When CuPt-ordered Ga<sub>2</sub>SbAs (R3m) is calculated with PET-MAD-S 1.6 (machine-learned potential), the mean atomic volume is 25.8 Å³/atom.